| Crystal | Symmetry | Functional | Result |
|---|---|---|---|
| BiGeNbSe6 | P1 | r2SCAN+rVV10 | crystal density 5.89 g/cm³; energy above the convex hull of competing phases 118 meV per atom; cohesive energy (E$_{coh}$) 3.74 eV atom⁻¹ |
| Y$_{2}$Mn$_{3}$Se$_{3}$Br$_{6}$ | R3c | r2SCAN meta-GGA | shear modulus of elasticity 6 GPa; tensile modulus 16 GPa |
| Ag2Zn3O4 | P-3m1 | r2SCAN meta-GGA | crystal density 7.83 g/cm³; energy above the convex hull of competing phases 143 meV per atom; cohesive energy (E$_{coh}$) 3.39 eV atom⁻¹; N(E$_{F}$) 0.47 per eV per atom |
| ZnBe$_{3}$P$_{2}$N$_{6}$ | P1 | r2SCAN meta-GGA | net magnetic moment μ 0.00 Bohr magnetons per atom |